Computed values

formula	space group	system	method	remark	isotropic ¹¹B hyperfine coupling constant [MHz]	axial part b of the boron-11 hyperfine tensor (where A∥ = a + 2b) [MHz]
h-BN	P63/mmc	Al on B's site next to N on B's site, at the measured lattice, charge -1, spin 1/2, about C1 symmetry, nucleus: B with 3 N at 1.48 to 1.50 Å, with the most spin	HSE06	this charge is never the stable one; a lower, rearranged state exists; in a test radical the isotropic part was over 25% off the all-electron value	43.5	20.0